Within DD-PBE0 on HSE06 geometries, Fe on Al's site in wurtzite AlN [P63mc] (charge -1, spin 2, about Cs symmetry, nucleus: Al with 4 N at 1.84 to 1.91 Å, 3.11 Å from the atom with the most spin, mean of 2 alike) (remark: the isotropic part lacks core polarization) is found to have an isotropic ²⁷Al HFCC of 1.94 MHz and a b(²⁷Al) = (A∥ − A_iso)/2 of 0.59 MHz.

Within r2SCAN on HSE06 geometries, Ca_Al in sapphire (Al2O3) (charge +1, spin 1, about C1 symmetry, nucleus: Al with 6 O at 1.80 to 2.16 Å, 2.16 Å from the atom with the most spin) (remark: the isotropic part lacks core polarization) is found to have an isotropic ²⁷Al HFCC of -9.15 MHz and a b(²⁷Al) = (A∥ − A_iso)/2 of 0.18 MHz.